Relaxed structures from a DFT study of Ca on Ga's site next to Zn on Ga's site in Ga2O3 (C2/m)

They can include metastable forms and reference structures, such as a clean host or a free molecule. Learned potentials proposed many of the starting structures, and made any amorphous part.

A periodic cell (CaGa66O102Zn, charge -2), relaxed in r2SCAN:
170
Lattice="-3.3555 -4.5596 -11.2827 -1.3864 -12.1589 5.6413 -10.8701 6.0794 -5.6413" pbc="T T T"
Ga -13.538 -1.522 -15.247
Ga -13.517 1.517 -15.249
O -13.001 -4.586 -13.5
O -13.025 -1.522 -13.492
O -12.997 1.543 -13.492
Ga -10.207 -3.056 -12.949
Ga -10.201 -0.015 -12.944
O -9.193 -4.565 -12.686
O -9.216 -1.54 -12.654
Ga -13.403 -6.088 -12.336
Ga -13.422 -3.049 -12.346
Ga -13.417 0.006 -12.34
O -11.504 -6.104 -11.652
O -5.387 -4.554 -11.646
O -11.541 -3.042 -11.65
O -11.535 -0.004 -11.637
O -7.451 -6.061 -10.969
O -13.561 -7.61 -10.934
O -13.564 -4.586 -10.924
O -7.456 -3.048 -10.917
O -13.58 -1.52 -10.919
Ga -11.701 -4.548 -10.253
Ga -11.703 -10.66 -10.246
Ga -11.663 -7.603 -10.235
Ga -5.566 -6.091 -10.205
Ga -5.538 -3.037 -10.242
Ga -11.712 -1.512 -10.237
Ga -11.702 1.527 -10.23
O -9.806 -4.528 -9.974
O -3.637 -6.077 -9.917
O -9.8 -1.512 -9.912
O -9.803 1.512 -9.897
O -9.745 -7.603 -9.845
Ga -8.777 -9.176 -9.66
Ga -8.78 -6.029 -9.664
Ga -8.8 -3.031 -9.616
Ga -8.795 0.002 -9.625
O -12.06 -12.175 -9.075
O -12.067 -9.142 -9.119
O -5.949 -7.595 -9.128
O -12.065 -6.063 -9.115
O -5.856 -4.534 -9.094
O -12.055 -3.031 -9.079
O -5.894 -1.515 -9.084
O -12.059 0.008 -9.074
O -12.029 3.058 -9.076
O -8.196 -9.406 -7.978
O -8.196 -5.8 -7.984
O -8.338 -2.969 -7.85
O -8.326 0.021 -7.851
O -8.341 -12.234 -7.836
Ga -5.441 -13.68 -7.302
Ga -5.434 -10.633 -7.298
Ga -11.65 -9.148 -7.332
Zn -5.422 -7.598 -7.273
Ga -11.645 -6.055 -7.329
Ga -5.432 -4.567 -7.306
Ga -11.579 -3.028 -7.308
Ga -5.44 -1.515 -7.311
Ga -11.588 0.011 -7.305
Ga -11.571 3.046 -7.305
O -10.786 -7.602 -7.067
O -4.436 -12.176 -7.026
O -10.61 -10.648 -7.031
O -4.387 -9.195 -7.004
O -4.382 -6.002 -7.007
O -10.603 -4.555 -7.035
O -4.439 -3.02 -7.028
O -10.594 -1.504 -7.02
O -10.586 1.522 -7.019
O -10.576 4.563 -7.02
Ca -8.625 -7.602 -6.8
Ga -8.684 -13.711 -6.666
Ga -8.667 -10.688 -6.683
Ga -8.661 -4.515 -6.692
Ga -2.548 -3.04 -6.679
Ga -8.679 -1.489 -6.684
Ga -8.678 1.529 -6.684
O -6.771 -13.702 -5.995
O -6.754 -10.703 -5.986
O -12.933 -9.132 -5.977
O -12.932 -6.046 -5.974
O -6.754 -4.501 -5.998
O -6.773 -1.493 -6.008
O -6.78 1.521 -6
O -6.641 -7.605 -5.781
O -8.842 -12.209 -5.277
O -2.7 -4.537 -5.271
O -8.835 -2.994 -5.29
O -2.7 -1.506 -5.281
O -8.84 0.008 -5.285
O -8.845 3.031 -5.279
O -8.819 -9.306 -5.217
O -8.817 -5.896 -5.221
Ga -6.926 -12.153 -4.599
Ga -6.944 -9.102 -4.579
Ga -13.048 -7.594 -4.6
Ga -6.947 -6.106 -4.581
Ga -6.931 -3.051 -4.613
Ga -6.944 -0.006 -4.604
Ga -6.961 3.032 -4.591
O -5.007 -15.194 -4.267
O -5.008 -12.176 -4.253
O -11.131 -7.595 -4.272
O -11.181 -4.546 -4.254
O -5.022 -3.025 -4.268
O -11.156 -1.526 -4.274
O -5.035 0.005 -4.27
O -11.159 1.516 -4.276
O -5.024 -9.148 -4.19
O -5.031 -6.062 -4.2
Ga -4.008 -13.685 -3.97
Ga -4.021 -10.653 -3.97
Ga -10.161 -9.14 -3.983
Ga -4.064 -7.602 -3.997
Ga -10.155 -6.055 -3.981
Ga -4.039 -4.551 -3.982
Ga -10.163 -3.042 -3.986
Ga -4.034 -1.51 -3.985
Ga -10.176 -0.003 -3.971
O -7.283 -1.528 -3.451
O -7.259 -10.656 -3.417
O -7.371 -7.604 -3.363
O -7.259 -4.544 -3.427
O -7.303 1.507 -3.443
O -3.545 -13.673 -2.194
O -3.557 -10.646 -2.188
O -9.727 -9.122 -2.198
O -3.575 -7.599 -2.209
O -9.714 -6.073 -2.198
O -3.554 -4.55 -2.215
O -9.69 -3.048 -2.215
O -3.563 -1.517 -2.221
O -3.579 1.503 -2.201
Ga -6.819 -10.636 -1.652
Ga -6.81 -4.559 -1.664
Ga -6.826 -1.529 -1.679
Ga -6.829 -7.598 -1.633
O -5.829 -12.158 -1.362
O -5.827 -6.082 -1.366
O -11.96 -4.56 -1.376
O -5.824 -3.037 -1.359
O -5.834 -9.117 -1.34
Ga -10.06 -7.599 -1.054
Ga -3.915 -6.075 -1.06
Ga -3.905 -3.039 -1.056
Ga -3.931 -12.156 -1.029
Ga -3.925 -9.11 -1.046
Ga -10.048 -4.558 -1.046
Ga -3.922 -0.012 -1.048
O -2.042 -9.108 -0.355
O -2.042 -6.081 -0.361
O -8.151 -4.559 -0.367
O -2.034 -3.033 -0.381
O -8.182 -7.613 -0.349
O -4.095 -4.573 0.317
O -4.103 -10.625 0.373
O -4.097 -7.6 0.37
O -10.226 -6.088 0.35
Ga -2.201 -7.598 1.046
Ga -2.213 -10.633 1.057
Ga -2.219 -4.545 1.082
O -6.452 -6.118 1.324
O -6.439 -9.124 1.383
Ga -5.438 -10.633 1.672
Ga -5.434 -7.608 1.677
O -2.549 -12.162 2.211
O -2.563 -9.119 2.21
O -2.508 -6.1 2.197
Ga -2.084 -12.157 3.984
